DFT results

## an intermediate of the gas-phase ligand exchange W(CH3)3Br2 + Al(CH3)3 → W(CH3)4Br + Al(CH3)2Br, doublet, with both the old and the new bonds
ωB97X-V results
W-Br distance (bond that the reaction breaks): 2.85 Å
W-Br Mayer bond order (bond that the reaction breaks): 0.43
Al-C distance (bond that the reaction breaks): 2.19 Å
Al-C Mayer bond order (bond that the reaction breaks): 0.48
W-C distance (bond that the reaction forms): 2.27 Å
W-C Mayer bond order (bond that the reaction forms): 0.73

## complex of WBr₄Cl with AlBrCl₂ formed when WBr₅ and AlCl₃ exchange ligands in the gas phase, doublet
ωB97X-D3(BJ) results
W-Br distance (bond that the reaction breaks): 2.67 Å
W-Br Mayer bond order (bond that the reaction breaks): 0.54
Al-Cl distance (bond that the reaction breaks): 3.79 Å
Al-Cl Mayer bond order (bond that the reaction breaks): 0.00
W-Cl distance (bond that the reaction forms): 2.25 Å
W-Cl Mayer bond order (bond that the reaction forms): 1.28